Simulation summary

When a Cl atom (bonded to 2 In of the surface) of reacted SiH2Cl2 (split into ClH2Si (on O) and Cl (on In)) on (111)-oriented bixbyite In2O3 with a bare surface (coverage 0.56 per nm²) is calculated with PBEsol ΔSCF on r²SCAN+rVV10 geometries (remark: not checked against measurements; other products may be lower), the core-level Cl 2p3/2 binding-energy shift (relative to Cl bonded to Si in gaseous SiH2Cl2) is -3.05 eV.